[r²SCAN ΔSCF on r²SCAN+rVV10 geometries] Mo(110)-(2×1) with 0.5 ML of O in threefold hollow sites, surface Mo atom (bonded to O and 10 Mo, and to In of the adsorbate; 1.1 Å below the adsorbate-free surface's top heavy atom) beside reacted InMe3 (split into CH3In (on Mo) and 2 × CH3 (on Mo)), coverage 0.89 per nm² (remark: its lab check passed, but had no case like this; other products may be lower): Mo 3d5/2 core-electron binding energy (CEBE) from EF on a scale anchored to one measured line = 228.04 eV, molybdenum 3d5/2 core-electron binding energy shift (ΔCEBE) from the same level in the substrate = 0.14 eV, initial-state contribution to the Mo 3d5/2 core-level shift relative to the substrate peak = 0.27 eV, relaxation contribution to the Mo 3d5/2 chemical shift with respect to the substrate peak = -0.13 eV